DFT results

Q: What does r2SCAN+rVV10 give for LuGaAs₂ in P3m1, #156?
A: The density ρ is 6.98 g/cm^3, the energy relative to competing phases is 284 meV per atom and the cohesion energy is 4.22 eV atom⁻¹.

Task: estimate the r²SCAN result for Sc3V11C12 in P-1.
Answer: density ρ 5.15 g/cm^3, energy relative to competing phases 29 meV per atom, cohesion energy 6.59 eV atom⁻¹ and electronic DOS g(E_F) 0.32 per eV per atom

Q: What does r2SCAN+rVV10 give for Li₂MgBr₄ in I4/mmm, #139?
A: The density ρ is 3.71 g/cm^3, the energy relative to competing phases is 37 meV per atom and the cohesion energy is 3.26 eV atom⁻¹.

Task: estimate the r2SCAN+rVV10 result for In₃AsSe₂ in P3m1, #156.
Answer: density ρ 5.49 g/cm^3, energy relative to competing phases 30 meV per atom and cohesion energy 3.26 eV atom⁻¹